| Formula | Case | Theory | Bader charge of the reacting O atom at the transition state [e] | Bader charge of the reacting S atom at the transition state [e] | Bader charge of the reacting H atom at the transition state [e] |
|---|---|---|---|---|---|
| hydroxylated m-HfO2(-111) (2.3 terminal OH/nm², 2.3 bridging OH/nm²) | reaction C4H9S* → C4H8 + S* + H* at a full inhibitor layer of butanethiol (bound by BuSH + OH* → C4H9S* + H2O; 3.8 per nm²), in-plane cell area 1.31 nm² | r2SCAN+rVV10 | -1.27 | -1.05 | 0.48 |